{"formula": "Ca3LaSn12", "sg": "P4/mmm", "case": "neutral La_Ca center (site 1 of 2), 32-atom cell, from the pure elements", "xc": "vdW-DF2", "remark": "doubtful: it includes the strain energy of another functional's geometry", "formation energy [eV]": -0.12}
{"formula": "CsGaH4", "sg": "Pnma", "case": "(100) surface plane, 14.8 Å film", "xc": "vdW-DF3-opt2", "electron affinity [eV]": 1.70}
{"formula": "tin(II) sulfide (SnS)", "sg": "I4/m", "case": "(100) surface plane, 16.6 Å film", "xc": "WC", "remark": "doubtful: it includes the strain energy of another functional's geometry", "surface energy [J/m2]": 0.09}
{"formula": "Al6Co5Cu", "sg": "Cmmm", "case": "Mn_Co center (site 3 of 3), 20% Mn", "xc": "PBEsol", "lattice constant a [Å]": 3.997, "lattice constant b [Å]": 11.99, "lattice constant c [Å]": 5.808, "mean distance from the doped site to its 8 nearest neighbours [Å]": 2.479, "change in volume per atom [%]": 0.738}
{"formula": "willemite-II Si3N4", "sg": "I-43d", "case": "neutral N vacancy, 28-atom cell, N-rich", "xc": "WC", "remark": "doubtful: it includes the strain energy of another functional's geometry", "formation energy [eV]": 5.44}
{"formula": "Ni4PdPt2", "sg": "R3m", "xc": "EAM (force field)", "elastic constant C44 [GPa]": 53.62, "Poisson's ratio (Hill average)": 0.351, "longitudinal speed of sound in a polycrystal [km/s]": 4.263, "transverse speed of sound in a polycrystal [km/s]": 2.042, "elastic Debye temperature [K]": 292.2}
{"formula": "BrHSZr", "sg": "R3m", "case": "two-dimensional (2D) nanosheet, 4 layers", "xc": "PET-OMat-S+D3(BJ) (machine-learned potential)", "cleavage energy [J/m2]": 0.46}
{"formula": "ScAu4Zn3", "sg": "P4/mmm", "case": "neutral Zn vacancy (site 2 of 3), 32-atom cell", "xc": "r²SCAN", "density of states within about 0.4 eV of the Fermi level [states/eV per atom]": 0.323}